## CoNi3Si8 in Pm-3m, (111) surface, no spin
RPBE results
surface energy: 1.0 J/m2

## Ba3Ca2Si2N6(110) slab in C2/c
r2SCAN results
surface energy: 0.8 J/m2

## Nb5Se2S2(20-1) slab in C2/m
r2SCAN results
surface energy: 0.8 J/m2

## Ba8La15CrO32(10-11) slab in R-3m
r2SCAN results
remark: may be polar
surface energy: 1.0 J/m2

## Cu2GeSeS2(001) slab in Cc
r2SCAN results
remark: may be polar
surface energy: 0.4 J/m2

## Ag7CuMg16Ga8Te32(103) slab in I-42m
r2SCAN results
surface energy: 0.5 J/m2

## Zr3Zn2O in P4132, (221) surface
r2SCAN results
surface energy: 1.7 J/m2

## SrLa2Ta2N6(001) slab in I4/mmm
r2SCAN results
surface energy: 1.0 J/m2